r2SCAN+rVV10 predicts that an S atom (in C4H4S; bonded to C, and to 2 Ru and Al of the surface) of reacted thiophene (rearranged) on clean RuAl(110) slab (1.00 nm⁻² coverage) (remark: other products may be lower) has a S–C bond length of 2.01 Å, a d_min(S_ads–Ru_surf) of 2.31 Å, a maximum bond length r_max(S–Ru_surf) of 2.33 Å, a d(S–Al_surf) of 2.37 Å and a vertical distance above the highest heavy atom of the adsorbate-free surface of 1.8 Å.